Computed values

Q: What does DD-PBE0 on HSE06 geometries give for a complex of a S-for-O substitution and a Zr-for-Hf substitution (S(O)–Zr(Hf)) in baddeleyite-type HfO₂ (charge -1, spin 1/2, on the O site with 3 Hf at a mean 2.08 Å, about C1 symmetry, nucleus: Hf with 7 O at 2.05 to 2.26 Å, 5.6 Å from the atom with the most spin)?
A: The spin density integrated over the atom's Voronoi cell is 0.002 electrons.